Crystal & Symmetry & System & Theory & Result \\
\hline
TaMo3 & Immm & shear strain of +1.5% between the [010] and [001] directions & HSE06 & density of states within about 0.2 eV of the Fermi level 0.368 states/eV per atom; mean Fermi velocity 8.563 10⁵ m/s; energy relative to the unstrained cell 1.829 meV/atom; shear stress 2.452 GPa \\
Sc3Mn2Pd & P4/mmm & - & r2SCAN+SOC & density of states within about 0.2 eV of the Fermi level 0.997 states/eV per atom; largest spin moment on one atom 3.794 μB; largest orbital moment on one atom, in size 0.006 μB \\
Ge3S3SeTe2 & P31m & - & r2SCAN+D3(BJ)-ATM & density of states within about 0.2 eV of the Fermi level 0.464 states/eV per atom \\
Sc2TiGaC & P4/mmm & - & LDA (VWN) & density of states within about 0.2 eV of the Fermi level 0.492 states/eV per atom \\
Nb4GeC2Sb & P-6m2 & - & OFR2 & density of states within about 0.2 eV of the Fermi level 0.519 states/eV per atom \\
MgScPt & Cmcm & - & LDA & density of states within about 0.2 eV of the Fermi level 0.646 states/eV per atom \\
Fe2CoPb & F-43m & - & HSE06 & density of states within about 0.2 eV of the Fermi level 0.424 states/eV per atom; spin polarisation near the Fermi level -56.06 %; largest spin moment on one atom 3.237 μB \\
CaFePtSi2 & I-4m2 & - & MS1 & density of states within about 0.2 eV of the Fermi level 0.354 states/eV per atom \\
MoPdZn2 & P4/mmm & cell parameters taken from NbPdZn2 & WC & density of states within about 0.2 eV of the Fermi level 0.616 states/eV per atom; mean Fermi velocity 4.269 10⁵ m/s \\
LaCu2Al & R-3m & - & LDA & density of states within about 0.2 eV of the Fermi level 0.755 states/eV per atom; mean Fermi velocity 3.734 10⁵ m/s \\
AuPd2Sn & I-4m2 & on the lattice of AuAg2Sn & LDA & density of states within about 0.2 eV of the Fermi level 0.548 states/eV per atom; mean Fermi velocity 6.743 10⁵ m/s \\
Sr3AuN & Pm-3m & - & TM & density of states within about 0.2 eV of the Fermi level 0.558 states/eV per atom \\
IrCu2Al & F-43m & - & LDA & density of states within about 0.2 eV of the Fermi level 0.344 states/eV per atom; mean Fermi velocity 7.359 10⁵ m/s \\
HfTiMnIr & P4mm & - & r²SCAN & density of states within about 0.2 eV of the Fermi level 0.183 states/eV per atom; mean Fermi velocity 4.087 10⁵ m/s \\
V2MoCr & F-43m & (001)-plane biaxial strain: +3%, cell clamped out of plane & HSE06 & density of states within about 0.2 eV of the Fermi level 0.777 states/eV per atom; mean Fermi velocity 5.443 10⁵ m/s; energy relative to the unstrained cell 37.20 meV/atom; mean in-plane stress, positive in tension 14.30 GPa \\
HfSn2Se5Te & Cm & - & r2SCAN+rVV10 & density of states within about 0.2 eV of the Fermi level 0.218 states/eV per atom \\